With RPBE//rev-vdW-DF2, we obtain for surface-bound CH3Br on silicon-terminated tetragonal MoSi2(112) (remark: the same calculation in rev-vdW-DF2 missed its lab check) an E_ads (negative if bound) of 0.03 eV and a formation energy referenced to gas-phase CH4, HBr and H2 of 0.87 eV. With rev-vdW-DF2//r2SCAN+rVV10, we obtain for thiophene adsorbed on dried amorphous SiO2, with strained, exposed Si and 1.4 free OH per nm² (coverage 0.69 per nm², intact) (remark: the same calculation in r2SCAN+rVV10 missed its lab check; one small patch, and a learned potential made the glass; the surface is metastable, as it has a lower form) an adsorption energy E_ads (negative = exothermic) of -0.56 eV. Calculations on Ti(OMe)4 adsorbed on bare TiN(100) (coverage 0.86 per nm², intact) with r2SCAN+rVV10 (remark: this method missed its lab check; counts from the monomer, though the vapour can be largely dimers) yield an adsorption energy E_ads (negative = exothermic) of -4.33 eV. Calculations on HNEtMe adsorbed on Si(100)-(2×1), with one Cl on each dimer atom (coverage 0.85 per nm², intact) with ωB97M-V//r2SCAN+rVV10 (remark: not checked against measurements) yield an adsorption energy E_ads (negative = exothermic) of -0.32 eV. With r2SCAN+rVV10, we obtain for hexafluoroacetylacetone (enol) adsorbed on bare cubic TaN(100), distorted (coverage 0.65 per nm², intact) (remark: this method missed its lab check; the thin slab distorts; the surface is metastable, as it has a lower form) an adsorption energy E_ads (negative = exothermic) of -4.28 eV. Calculations on Hf(NMe2)4 adsorbed on fluorinated monoclinic ZrO2(-111), with 18.0 F per nm² (coverage 0.75 per nm², intact) with RPBE-D3//r2SCAN+rVV10 (remark: not checked against measurements; the surface is metastable, as it has a lower form; a bond of the surface opens) yield an adsorption energy E_ads (negative = exothermic) of -1.87 eV. With rev-vdW-DF2, we obtain for SiCl4 on clean Ta(110) (coverage 0.81 per nm², intact) (remark: the same calculation in r2SCAN+rVV10 missed its lab check; at best metastable, as a reacted form is lower in r2SCAN+rVV10) an adsorption energy E_ads (negative = exothermic) of -0.39 eV. Calculations on Zr(NMe2)4 adsorbed on amorphous Al2O3 with 7.2 F per nm² (coverage 0.45 per nm², intact) with r2SCAN+rVV10 (remark: not checked against measurements; one small patch, and a learned potential made the glass; the surface is metastable, as it has a lower form; a bond of the surface opens) yield an adsorption energy E_ads (negative = exothermic) of -3.14 eV. With rev-vdW-DF2//r2SCAN+rVV10, we obtain for Ru(EtCp)2 adsorbed on β-Si3N4(0001) with 6.0 OH and 6.0 NH per nm² (coverage 0.67 per nm², intact) (remark: not checked against measurements; the surface is metastable, as it has a lower form) an adsorption energy E_ads (negative = exothermic) of -0.73 eV. Calculations on O2 on CH2CHCH2-precovered Ir(111) (1.9 CH2CHCH2/nm²) (1.03 nm² cell) with optB88-vdW//rev-vdW-DF2 (remark: the same calculation in rev-vdW-DF2 missed its lab check on clean surfaces) yield an E_ads (negative if bound) of -1.78 eV and an adsorption energy difference from the bare surface (positive if weaker) of -0.18 eV. With r2SCAN+rVV10, we obtain for atomic F adsorbed on fluorinated anatase TiO2(101), with 5.2 terminal F and 5.2 bridging F per nm² (coverage 0.86 per nm²) (remark: not checked against measurements) an adsorption energy E_ads (negative = exothermic) of -0.81 eV and an E_ads (vs. ½ F2) of 0.06 eV. Calculations on CH3 on O-precovered Ru(0001) (13.8 O/nm²) (1.02 nm² cell) with rev-vdW-DF2 (remark: this method missed its lab check on clean surfaces) yield an E_ads (negative if bound) of -1.10 eV and an adsorption energy difference from the bare surface (positive if weaker) of 1.39 eV. With rev-vdW-DF2, we obtain for CH4 on CH3-precovered Rh(111) (6.0 CH3/nm²) (1.01 nm² cell) (remark: this method missed its lab check on clean surfaces; the search may have missed a lower arrangement of the layer) an E_ads (negative if bound) of -0.17 eV and an adsorption energy difference from the bare surface (positive if weaker) of -0.02 eV. With rev-vdW-DF2//r2SCAN+rVV10, we obtain for SiH4 adsorbed on Ge(100)-(2×1), with one SH and one H on each dimer, and every SH on the same side of the row (coverage 0.78 per nm², intact) (remark: not checked against measurements) an adsorption energy E_ads (negative = exothermic) of -0.17 eV. With ωB97M-V//r2SCAN+rVV10, we obtain for pyrrole adsorbed on amorphous HfO2 with 6.7 OH per nm² (coverage 0.84 per nm², intact) (remark: not checked against measurements; one small patch, and a learned potential made the glass) an adsorption energy E_ads (negative = exothermic) of -0.97 eV. Calculations on O on freestanding ML-WSe2 (coverage 0.66 per nm²) with HSE06-D3//r2SCAN+rVV10 (remark: not checked against measurements) yield an adsorption energy E_ads (negative = exothermic) of -2.73 eV and an E_ads (vs. ½ O2) of -0.02 eV.